Computed values

CrB-type YGe in Cmcm, (100) surface, 8.6 Å film
functional: PBE
surface energy γ: 1.50 J m⁻²

In$_3$GaTeSe$_3$ in P3m1, Hg at the In position (next to 1 In and 3 Te), substituted fraction x = 1/12
functional: LDA
remark: doubtful
total spin moment per cell: 0.336 μ_B
max. atomic spin moment m$_s$: 0.046 μ_B

Na$_2$TaNbO$_6$ in R3
functional: PBEsol
conduction-band effective mass: 0.61 mₑ

Fe2C in Pnnm, (001) surface, 7.0 Å film
functional: PBEsol
density of states N(E) averaged over approximately E$_F$ ± 0.2 eV: 0.877 states/eV per atom
spin polarization P close to the Fermi level: -57.06 %
max. atomic spin moment m$_s$: 2.097 μ_B